DFT results

Q: What does r2SCAN give for a Zn atom (bonded to 4 O; 3.29 Å from the defect) at an O vacancy (charge 0; the missing O was bonded to 2 In and 2 Zn; nearest metals Zn at 1.7 Å, In at 2.2 Å, In at 2.6 Å, Zn at 3.0 Å and Ga at 3.1 Å) in a-InGaZnO (In:Ga:Zn = 1:1:2) (remark: not checked against measurements; a learned potential made the glass; with the core hole its sign may differ)?
A: The initial-state contribution to the Zn 1s binding energy shift from the average over Zn atoms in the defect-free film is 0.17 eV and the Zn 1s binding energy shift without final-state effects, relative to the same atom in the absence of the defect is -0.06 eV.

Task: estimate the transition-state theory on r2SCAN-D4//PBE0-D3(BJ) result for the gas-phase reaction BiH2(iPr) → BiH + C3H8 (remark: not checked against measurements; the products need a change of spin).
Answer: log10 of the HPL rate constant k∞ in s⁻¹ at 200 °C -2.1, log10 of the HPL rate constant k∞ in s⁻¹ at 300 °C 0.6 and log10 of the HPL rate constant k∞ in s⁻¹ at 400 °C 2.6

Task: estimate the optB88-vdW//rev-vdW-DF2 result for the reaction Al(CH3CH(CH2)CH3)* + H* → Al* + CH3CH(CH3)CH3* on Al-terminated Al3Ta(110) (remark: this method puts whole depositions too far uphill).
Answer: reaction energy relative to isolated adsorbed species, without coadsorbate interactions -0.65 eV

Q: What does PBEsol give for the band of the Si-O stretch of OH bonded to Si (mixed with the motion of the slab's own bonds; the lower in wavenumber of 2 such; one mode per cell) at the reacting site before the step O-H* + Si2Cl6 → O-Si(SiCl3)Cl2* + HCl (SiCl3 = trichlorosilyl) on SiO₂ (amorphous, surface OH: 4.1 nm⁻²) (A_cell = 1.5 nm²) (remark: such values missed their lab check in r2SCAN+rVV10; one small patch, and a learned potential made the glass; less sure, as it couples to atoms that were held)?
A: The harmonic vibrational frequency is 899 1/cm.

Task: estimate the scalar-relativistic r2SCAN result for a single gas-phase pair of neutral O and Tl atoms (lowest-energy state found, ratio of the interatomic potential to the unscreened nuclear repulsion) (remark: not checked against measurements; lacks spin-orbit coupling, which matters here).
Answer: screening function at an interatomic distance of 0.8 Å 0.0168, screening function at an interatomic distance of 0.9 Å 0.0116, screening function at an interatomic distance of 1 Å 0.00791, screening function at an interatomic distance of 1.1 Å 0.00526, screening function at an interatomic distance of 1.2 Å 0.00333 and screening function at an interatomic distance of 1.3 Å 0.00196

Q: What does PBEsol ΔSCF on r2SCAN geometries give for a P substitutional on Al in sapphire (alumina) (charge -2, atom: P with 3 O at 1.93 to 1.94 Å and 1 Al at 2.51 Å, part of the defect) (remark: such values missed their lab check, which had only other elements)?
A: The P 2p core-level shift with respect to P_Al in the +2 charge state is -7.07 eV.

Q: What does harmonic transition-state theory on RPBE//rev-vdW-DF2 give for the elementary step CH₂OH* + * → CHOH* + H* on Mo₃Si(110) with Si termination?
A: The log10(k_f/s⁻¹) at 200 °C is 4.7, the log10(k_f/s⁻¹) at 300 °C is 6.2, the log10(k_f/s⁻¹) at 400 °C is 7.3 and the log10 of the backward rate constant in site⁻¹ s⁻¹ at 300 °C and unit coverages is 12.0.

Q: What does HSE06 (relaxed in HSE06) give for O-vacancy defect in an a-Ga-Zn-O film composition of Ga:Zn = 1:2 (atomic) (Fermi level at the conduction band edge, relative to ½O₂) (remark: a learned potential made the glass; not checked against measurements)?
A: The site-to-site standard deviation of the formation energy in charge state +2 is 0.54 eV and the site-to-site standard deviation of the formation energy in charge state 0 is 0.32 eV.

Task: estimate the r2SCAN+rVV10//rev-vdW-DF2 result for the elementary step cyclo[C(CH₂)CHCHCHCH]* + O* -> cyclo[C(CH)CHCHCHCH]* + OH* on the Rh(111) surface (remark: not checked against measurements; the slab's lower magnetic state isn't used).
Answer: reaction energy relative to isolated adsorbed species, without coadsorbate interactions 0.73 eV

Q: What does r2SCAN give for Cu substituting for Al at the Σ3 (111)[1-10] symmetric tilt grain boundary in CsCl-type RhAl (one solute atom per 0.61 nm²) (remark: not checked against measurements)?
A: The lowest segregation energy, referenced to a substitutional site in bulk RhAl (negative values favour segregation) is -0.24 eV.

Task: estimate the r2SCAN+rVV10 result for Ge-alloyed polar Pca2₁ Hf₀.₅Zr₀.₅O₂ with Ge on 3.12% of cation sites (zero stress, single Zr₁₆Hf₁₅GeO₆₄ SQS cell, homogeneous polarization switching with polar and spacer layers interchanged) (remark: another path to the same state is lower).
Answer: V/N_cation at the transition state 35.54 Å^3 and computed electronic band gap (at the transition state) 4.71 eV

Task: estimate the PBE0-D3(BJ)//ωB97X-D3(BJ) result for electron-impact ion-pair formation from gas-phase XeF₄ giving XeF₃⁺ and F⁻ (remark: not checked against measurements).
Answer: thermodynamic threshold (T = 0 K) 9.84 eV

Task: estimate the a collision-limit estimate on ωB97M(2)//PBE0-D3(BJ) result for the gas-phase reaction Cu(dmp) → Cu + dmp (dmp: 3-dimethylaminopropyl) (remark: not checked against measurements).
Answer: log10 of an upper bound on the high-pressure rate constant in s⁻¹ at 200 °C -11.9, log10 of an upper bound on the high-pressure rate constant in s⁻¹ at 300 °C -6.8 and log10 of an upper bound on the high-pressure rate constant in s⁻¹ at 400 °C -3.2

Q: What does ωB97M-V//ωB97X-D3(BJ) give for the gas-phase dissociative electron attachment e⁻ + CuCl(NCMe) → Cu(NCMe)⁻ (as loosely held pieces) + Cl (NCMe: acetonitrile) (remark: not checked against measurements)?
A: The thermodynamic threshold (T = 0 K) is 3.93 eV.

Task: estimate the ωB97X-D3(BJ) result for gaseous PdO(OH)⁻ (triplet, anion of: hydroxooxopalladium).
Answer: zero-point vibrational energy 0.375 eV

Task: estimate the r2SCAN+rVV10 result for a neutral Be atom on Ga's site in GaAs(001)-β2(2×4), clean (lateral cell area of 2.55 nm²) (remark: a carrier lies partly on the slab's underside).
Answer: mean length of the Be atom's bonds to the host (in the second atomic layer (a fourfold site)) 2.32 Å, mean length of the Be atom's bonds to the host (in the second atomic layer (a threefold site)) 2.21 Å, mean length of the Be atom's bonds to the host (in the fourth atomic layer) 2.27 Å and average Be–host bond length for Be in the sixth atomic layer 2.26 Å

Task: estimate the r2SCAN result for an In atom (neighbours O at 2.07, 2.09, 2.15, 2.16 and 2.25 Å; nearest metal Ga at 2.98 Å; 2.73 Å from the defect) at an O vacancy holding two H (charge +1; as two H on metals; the missing O was bonded to 1 In and 3 Zn; nearest metals Zn at 1.8 Å, In at 2.0 Å, Zn at 2.1 Å, Zn at 3.0 Å and Zn at 3.1 Å) in amorphous InGaZnO4 of low density (4.75 g/cm³) (remark: a learned potential made the glass; the structure isn't a minimum in HSE06; this form is never the stable one in HSE06).
Answer: s-projected atomic spin population (PAW sphere) -0.002 electrons, n_p↑ − n_p↓ within the atomic PAW sphere -0.001 electrons and d spin density integrated over the atom's PAW sphere 0.001 electrons

Task: estimate the r2SCAN + Boltzmann transport with a constant relaxation time result for pyrite copper ditelluride (relaxed using the r2SCAN functional) (remark: this method missed its lab check on Hall coefficients for a constant mean free path).
Answer: ordinary low-field Hall coefficient R_H at 295 K (negative for electrons) 1.87 ×10⁻¹⁰ m³/C

Task: estimate the ωB97X-D3(BJ) result for the gas-phase ligand exchange MoF5 + SiH2Cl2 → MoClF4 + SiH2ClF.
Answer: interatomic distance R(Mo-Cl) of the newly created bond in the first product 2.21 Å, Mayer's bond order for the new molybdenum-chlorine bond in the first-listed product 1.17, partial atomic charge (Hirshfeld) on Mo in product 1 0.98 e, Si–F internuclear separation for the new bond in the second-listed product 1.59 Å, Si–F Mayer bond order in the second product (new bond) 1.11 and charge on the silicon centre in the second product by Hirshfeld partitioning 0.44 e

Q: What does LDA give for layered hexagonal (held flat) GaN with Mg on 8.33% of the cation sites and Nb on 4.17% of the cation sites (stress-free, one quasi-random Ga42Mg4Nb2N48 cell) (remark: not checked against measurements)?
A: The ΔE relative to wurtzite is 381.3 meV per formula unit.

Q: What does optB88-vdW//r2SCAN+rVV10 give for tetrakis(dimethylamido)hafnium adsorbed on a full inhibitor layer of bis(dimethylamino)dimethylsilane (bound by SiMe2(NMe2)2 + 2 H* → SiC4H13N* + C2H7N; 2.0 per nm²) on amorphous WO₃ surface bearing 4.1 OH groups per square nanometer, a model of the native oxide on W metal (slab cell with a surface area of 1.46 nm²) (remark: not checked against measurements; one patch of a glass that a learned potential made; other bonds change too)?
A: The adsorption energy for molecular (undissociated) adsorption, negative if favourable is -1.00 eV.

Task: estimate the PBEsol ΔSCF on HSE06 geometries result for a Si atom (bonded to 4 O at 1.61 to 1.63 Å; 5.7 Å into the amorphous SiO2 from the interface) in a stack of SiO2 on relaxed Si0.75Ge0.25(001) (remark: atoms' shifts narrowly missed their lab check; one small model of the interface; the alloy is an ordered stand-in; the frozen core made Si's shifts 12% too large in test molecules; includes this model's interface dipole).
Answer: Si 2p binding energy shift relative to the average inside the Si₀.₇₅Ge₀.₂₅ layer 4.11 eV, initial-state Si 2p binding-energy shift with respect to the average line position in the Si₀.₇₅Ge₀.₂₅ interior 1.67 eV and Si 2p binding-energy shift due to final-state effects (reference: average line inside the Si₀.₇₅Ge₀.₂₅) 2.44 eV

Task: estimate the r2SCAN+rVV10//rev-vdW-DF2 result for the conversion of adsorbed RuO₃(OH) and adsorbed hydrogen into adsorbed RuO₃ and adsorbed H₂O on Ru(10-15) (remark: the same calculation in rev-vdW-DF2 missed its lab check; the saddle is only one stage's, and another may be higher; DFT didn't follow the whole path).
Answer: energy barrier measured from the isolated adsorbed reactants 1.30 eV

Q: What does TASK on r2SCAN geometries give for Ge (Fd-3m) with Bi on 1.56% of the Ge sites (6.8×10²⁰ cm⁻³) (periodic array of neutral dopants, at the undoped r2SCAN lattice, no spin-orbit coupling, conduction band edge taken at L) (remark: not checked against measurements)?
A: The change in energy on doping of the lowest level arising from the conduction band edge splitting is -0.288 eV, the spectral weight (split conduction band edge, lowest level) is 19 %, the E(2nd-lowest split CBM level, doped) − E_CBM(undoped) is -0.039 eV and the spectral weight of the second-lowest level formed by splitting of the conduction band edge E_c is 74 %.

Q: What does CCSD(T)//ωB97X-D3(BJ) give for the gas-phase ion-pair formation e⁻ + SnFCl → SnCl⁺ + F⁻ + e⁻ (remark: not checked against measurements)?
A: The thermodynamic threshold (T = 0 K) is 8.93 eV.

Task: estimate the scalar-relativistic CCSD(T) result for a single gas-phase pair of neutral Be and Br atoms (zero of energy at infinitely separated atoms, lowest electronic state obtained) (remark: not checked against measurements).
Answer: E_int at R = 1.4 Å 2.477 eV, E_int at R = 1.5 Å -0.025 eV and E_int at R = 1.6 Å -1.584 eV

Task: estimate the PBE0-D3(BJ)//ωB97X-D3(BJ) result for the gas-phase dissociative ionization e⁻ + In(tBu)2 → In(tBu) + tBu⁺ + 2 e⁻ (remark: not checked against measurements).
Answer: thermodynamic threshold (T = 0 K) 7.39 eV

Q: What does rev-vdW-DF2 give for the reaction Ti(HCl)NCl* → TiNCl* + HCl* on N/Ti-terminated TiN(100) (remark: freeing the products takes more than this barrier; a reactant or product has no intact minimum)?
A: The titanium-chlorine distance in the activated complex (bond being broken) is 3.49 Å, the imaginary frequency of the transition state (magnitude, rigid slab) is 39 1/cm, the q_ads(TS), net Bader charge is -0.57 e and the ZPE difference between transition state and initial state is 0.01 eV.

Q: What does optB88-vdW//rev-vdW-DF2 give for the reaction MoO2Br* → MoO2* + Br* on Si-terminated hexagonal MoSi2(10-11) (remark: this method puts whole depositions too far uphill; the surface itself rearranges)?
A: The reaction energy relative to isolated adsorbed species, without coadsorbate interactions is -0.13 eV.

Task: estimate the r2SCAN on HSE06 geometries result for the complex formed by a H interstitial defect and a Mg monovacancy in rock-salt magnesium oxide (charge +1, spin 1, about Cs symmetry, nucleus: O with 5 Mg at 2.12 to 2.23 Å, 2.96 Å from the atom with the most spin) (remark: HSE06, which gave the structure, may spread the hole too far).
Answer: electric quadrupole interaction constant eQV_zz/h of O-17 -9.56 MHz and spin-up minus spin-down electron count in the atom's Voronoi cell 0.537 electrons

Q: What does rev-vdW-DF2 give for the band of the Ge-H stretch of GeH bonded to Ge and two Si (one mode per cell) at the reacting site after the step Si-H* + MoO2Cl2 → Si-MoO2Cl* + HCl on Si₀.₅Ge₀.₅(100)-(2×1) at 1 ML H coverage (one H on each dimer atom) (A_cell = 1.2 nm²) (remark: one random arrangement of the alloy; the product may have lower forms)?
A: The mean length of the bonds involved in the stretch is 1.548 Å.

Q: What does ωB97M(2)//PBE0-D3(BJ) give for the gas-phase reaction Y(allyl)3 → Y(allyl)2 + allyl (remark: not checked against measurements)?
A: The DH_298 (bond dissociation enthalpy) is 309.6 kJ mol⁻¹.